Ge-I, Si_Ge–S_Ge complex, at the measured lattice, charge +1, spin 1/2, about Cs symmetry, nucleus: Ge with 3 Ge at 2.42 Å, with the most spin | HSE06 hybrid DFT (remark: the isotropic part lacks core polarization) | principal HFCC A(⁷³Ge), smallest in magnitude: -144 MHz | principal HFCC A(⁷³Ge), intermediate in magnitude: -144 MHz | ⁷³Ge principal hyperfine coupling constant (largest in magnitude): -214 MHz